Simulation summary

## cubic CaPb7Ti8O24 (Pm-3m)
HSE06 results
formation energy from the elements: -2.44 eV per atom

## monoclinic Ti15ReS32 (Cm)
r²SCAN results
formation energy from the elements: -1.41 eV per atom

## orthorhombic Ag2HgSiO4 (Pmn21)
r²SCAN results
formation energy from the elements: -1.23 eV per atom

## monoclinic CuZnGaSe3 (Cm)
r²SCAN+rVV10 results
formation energy from the elements: -0.64 eV per atom

## tetragonal Co4Ir (I4/m)
r²SCAN results
formation energy from the elements: 0.02 eV per atom

## LiGdMo2O8 (P2/c)
r²SCAN results
formation energy from the elements: -2.57 eV per atom

## rhombohedral La2Ga2Se (R-3m)
r²SCAN results
formation energy from the elements: -1.44 eV per atom

## trigonal Y2O2Se (yttrium oxyselenide) (P-3m1)
r²SCAN+rVV10 results
formation energy from the elements: -3.47 eV per atom

## rhombohedral TlScS2 (R-3m)
r²SCAN results
formation energy from the elements: -1.59 eV per atom

## tetragonal HfNb4Sb4 (I4/m)
PBEsol results
formation energy from the elements: -0.36 eV per atom

## orthorhombic TiGeTe4 (Cmc21)
vdW-DF3-opt2 results
formation energy from the elements: -0.38 eV per atom

## orthorhombic La2Au3In5 (Cmc21)
r²SCAN results
formation energy from the elements: -0.68 eV per atom

## orthorhombic Ni3Sn2Sb (Cmcm)
r²SCAN results
formation energy from the elements: -0.24 eV per atom

## orthorhombic La3AlSe6 (Cmc21)
HSE06 results
formation energy from the elements: -1.98 eV per atom

## tetragonal Cu2BeSnSe4 (I-4)
r²SCAN results
formation energy from the elements: -0.48 eV per atom

## rhombohedral Mn4Co11Ge5 (R-3m)
r²SCAN results
formation energy from the elements: -0.23 eV per atom

## Zn2Sn2Sb3P (C2)
HSE06 results
formation energy from the elements: -0.14 eV per atom

## tetragonal MnRhAl2 (P4/mmm)
r²SCAN+rVV10 results
formation energy from the elements: -0.70 eV per atom

## tetragonal SmBiO2Br2 (P4mm)
r²SCAN+rVV10 results
formation energy from the elements: -2.27 eV per atom

## orthorhombic Ti2S (Pnnm)
r²SCAN results
formation energy from the elements: -1.21 eV per atom

## trigonal HfZr3N4 (P-3m1)
r²SCAN results
formation energy from the elements: -1.96 eV per atom

## Y2CrSbO7 (Imma)
r²SCAN results
formation energy from the elements: -2.90 eV per atom

## PrSc11Al12N24 (Pm)
HSE06 results
formation energy from the elements: -1.55 eV per atom

## tetragonal Mg4ZnS5 (I-4m2)
r²SCAN results
formation energy from the elements: -1.50 eV per atom

## orthorhombic Cu2FeO4 (Imma)
r²SCAN+U results
formation energy from the elements: -0.96 eV per atom

## monoclinic GeSi2O6 (C2/c)
PBEsol results
formation energy from the elements: -2.44 eV per atom

## orthorhombic Na2W2O7 (disodium ditungstate) (Cmc21)
r²SCAN results
formation energy from the elements: -2.33 eV per atom
observed: Na2W2O7 (Cmce): formation enthalpy -2401 kJ/mol

## HgZn3Se4 (Pmn21)
r²SCAN results
formation energy from the elements: -0.69 eV per atom

## Zn2FeAlTi2(PO4)6 (R3)
r²SCAN+U results
formation energy from the elements: -2.60 eV per atom

## NaCl-type strontium monoselenide
r²SCAN+rVV10 results
formation energy from the elements: -2.39 eV per atom
observed: formation enthalpy -92.2 kcal/mol (298 K)

## Ca16Al24Cr3MoO64 (I-4)
r²SCAN results
formation energy from the elements: -3.14 eV per atom

## TlNb12Te16 (P-3)
r²SCAN+rVV10 results
formation energy from the elements: -0.55 eV per atom